DFT results

formula & system & functional & electron affinity (EA) [eV] \\
\hline
(101) CaFe2O4-type strontium scandate surface & O-terminated, with ScO, half a layer of O and SrO beneath, from the bulk band edges & hybrid DFT (HSE06) & 2.19 \\